When C at a vacancy trap on the Si sublattice of Pd₂Si (space group P6̄2m) (the lowest of the inequivalent Si sites) is calculated with PBEsol on rescaled r2SCAN geometries (remark: not checked against measurements), the base-10 logarithm of the number of vacancies per host atom needed to bind half of the carbon atoms at 100 °C is -15.3, the base-10 logarithm of the number of vacancies per host atom needed to bind half of the carbon atoms at 400 °C is -9.1 and the base-10 logarithm of the number of vacancies per host atom needed to bind half of the carbon atoms at 800 °C is -6.3.